Computed values

| Crystal | Space group | Case | Theory | Remark | Energy relative to the Cm order with 58% unlike pairs [meV/atom] |
|---|---|---|---|---|---|
| Hf4Se3S5 | P3m1 | - | PET-OMAD-S (machine-learned potential) | doubtful: it includes the strain energy of another functional's geometry | -0.525 |
| ZnCdO₂ | Cm, #8 | P1 atomic arrangement with 54% mixed pairs | DFT (r2SCAN) | - | 6.218 |
| Rb₅Cs₃O₄ | R3m, #160 | - | HSE06+D3(BJ) | doubtful: it includes the strain energy of another functional's geometry | -2.311 |